First-principles data

PET-OMAD-S (machine-learned potential) gives Se substituting for P (site 2 of 3) in Zn3PbSn2P6 in P-4m2 (1 in 12) a substitutional energy of -0.22 eV. PBE predicts that Al substituting for Hg in CdHgTe2 in R3m (1 in 7) (remark: doubtful) has a substitutional energy of -0.32 eV. MACE-MPA-0 (machine-learned potential) predicts that a sulfur-for-nitrogen substitution (S_{N}) in wurtzite boron nitride (1/36 substitution) has a substitutional energy of 6.64 eV. r²SCAN predicts that a germanium-for-silicon substitution (Ge_{Si}) in AlNaSi in P4/nmm (1/8 substitution) has a substitutional energy of -0.34 eV. r²SCAN gives Ca substituting for Y in YNi5 in P6/mmm (1 in 6) (remark: doubtful: it includes the strain energy of another functional's geometry) a substitutional energy of 1.32 eV. r²SCAN predicts that a rhenium-for-niobium substitution (Re_{Nb}) (site 2 of 3) in Nb₃W in Pmmm (-0.8% biaxial strain in the (100) plane (cubic {110}), 1 in 24 substituted) has a substitutional energy of -0.94 eV. PBEsol gives Cl substituting for O in delafossite CuInO2 in R-3m (1 in 14) a substitutional energy of 2.65 eV. PBE gives a lanthanum-for-yttrium substitution (La_{Y}) in M'-yttrium tantalate (1/4 substitution) (remark: doubtful: it includes the strain energy of another functional's geometry) a substitutional energy of 0.46 eV. SevenNet-l3i5 (machine-learned potential) predicts that F substituting for H in Li4RhH4 in I4/m (1 in 16) has a substitutional energy of -3.45 eV. PBE gives a cadmium-for-indium substitution (Cd_{In}) in Ga₂InBP₄ in P3m1 (1/4 substitution) a substitutional energy of 0.44 eV. PET-OMAD-S (machine-learned potential) gives a tungsten-for-tantalum substitution (W_{Ta}) in TaScC₂ in R3̄m (1/7 substitution) a substitutional energy of 1.10 eV. LAK gives a phosphorus-for-sulfur substitution (P_{S}) in LaCsS₂ in R3̄m (1/14 substitution) (remark: doubtful: it includes the strain energy of another functional's geometry) a substitutional energy of 3.49 eV. PBEsol gives an indium-for-lithium substitution (In_{Li}) in Sn₅Li₂ in P4/mbm (1/8 substitution) (remark: doubtful) a substitutional energy of 1.16 eV. PBE+D3 gives a silicon-for-aluminum substitution (Si_{Al}) (site 1 of 4) in Al₇Cu in C2/m (1/21 substitution) (remark: doubtful: it includes the strain energy of another functional's geometry) a substitutional energy of 0.23 eV. PBEsol gives a fluorine-for-oxygen substitution (F_{O}) in layered alpha-lithium aluminate (-0.75% biaxial strain in the (0001) plane (cubic {111}), 1 in 14 substituted) a substitutional energy of 3.88 eV. PBEsol gives a silicon-for-nitrogen substitution (Si_{N}) in Al₂NP in R3̄m (1/7 substitution) a substitutional energy of 2.29 eV.